First-principles data

Compound; System; Method; Remark; E(+3/+2) − EV, with EV of In₀.₅Ga₀.₅As [eV]; Conduction band minimum of In₀.₅Ga₀.₅As minus the (+3/+2) charge transition level [eV]; Thermodynamic charge-state transition energy (+3/+2) measured from the valence band top of amorphous Al₂O₃ [eV]; Ec − E(+3/+2), amorphous Al₂O₃ [eV]; E(+2/+1) − EV, with EV of In₀.₅Ga₀.₅As [eV]; Conduction band minimum of In₀.₅Ga₀.₅As minus the (+2/+1) charge transition level [eV]
an As vacancy near the interface of Al2O3 on As-terminated In0.5Ga0.5As(001); 1.1 Å into the In0.5Ga0.5As from interface 1, the upper As-terminated (001) face of In0.5Ga0.5As against Al2O3, at a site bonded to 1 Al + 1 Ga + 1 In; HSE; "one site in one model; one charge is only metastable; not converged with the cell's size; this method missed its lab check"; 0.54; -0.02; 4.61; 0.82; -0.21; 0.73